rev-vdW-DF2 predicts that NbTeSe (space group P21/m) has a net spin moment of 0.0 μ_B/atom. r²SCAN predicts that orthorhombic FeMn₂N₃ (space group Cmcm) has a net spin moment of 0.0 μ_B/atom. r²SCAN gives orthorhombic BCsNa₂O₃ (space group Pmmn) a net spin moment of 0.0 μ_B/atom. r2SCAN+rVV10 gives triclinic Al₂CaLiMgSbTe₄ (space group P1) a net spin moment of 0.0 μ_B/atom. r²SCAN predicts that Ba4Sc2Hf2O11 (space group P4/mmm) has a net spin moment of 0.0 μ_B/atom. r2SCAN+U predicts that double perovskite IrNiO₆Sr₂ (space group P2₁/c) has a net spin moment of 0.0 μ_B/atom. r²SCAN predicts that orthorhombic BLa₂N₃ (space group Cmcm) has a net spin moment of 0.0 μ_B/atom. r²SCAN gives CsGaS₂-mC16 (space group C2/c) a net spin moment of 0.0 μ_B/atom. r2SCAN+rVV10 gives orthorhombic AuK₃ (space group Cmce) a net spin moment of 0.0 μ_B/atom. r²SCAN gives ScZr29In5CBi18 (space group P312) a net spin moment of 0.0 μ_B/atom. r²SCAN predicts that cubic Al₃Zr has a net spin moment of 0.0 μ_B/atom. r²SCAN gives rhombohedral AlC₂ClNb₂Sc₂ (space group R-3m) a net spin moment of 0.0 μ_B/atom. HSE06+D3 gives tetragonal Cu₂NaS₄Sb (space group I-4) a net spin moment of 0.0 μ_B/atom. r²SCAN gives Ac4Be3O9 (space group R32) a net spin moment of 0.0 μ_B/atom. r2SCAN+rVV10 predicts that tetragonal Mo₃Sb₅Te₂ (space group I4/mmm) has a net spin moment of 0.0 μ_B/atom. r2SCAN+rVV10 gives orthorhombic CsRb₂SSe₃V (space group Cmc2₁) a net spin moment of 0.0 μ_B/atom. r2SCAN+rVV10 predicts that hexagonal As₆CsSc₁₂Te₉ (space group P-62m) has a net spin moment of 0.0 μ_B/atom. r²SCAN predicts that BaMg(PO4)F (space group P21/c) has a net spin moment of 0.0 μ_B/atom. r2SCANh gives orthorhombic BiLi₇Se₂ (space group Ibam) a net spin moment of 0.0 μ_B/atom. r²SCAN predicts that cubic BeO (space group Pm-3n) has a net spin moment of 0.0 μ_B/atom. r²SCAN gives Cu3SbTe (space group P4/nmm) a net spin moment of 0.0 μ_B/atom. r²SCAN predicts that LiNi8Si8Te8 (space group R-3m) has a net spin moment of 0.0 μ_B/atom. r2SCAN+rVV10 predicts that monoclinic Ga₁₆Ni₇PtS₃₂ (space group C2/m) has a net spin moment of 0.0 μ_B/atom. r²SCAN gives tetragonal IrLaOP (space group P4/nmm) a net spin moment of 0.0 μ_B/atom.